Simulation summary

We ran r2SCAN+rVV10 on YScSe₃ (C2, monoclinic) and found that its E_f is -2.06 eV atom⁻¹.
When EuTmCuS₃ (Cmcm, orthorhombic) is calculated with r²SCAN, the E_f is -1.94 eV atom⁻¹.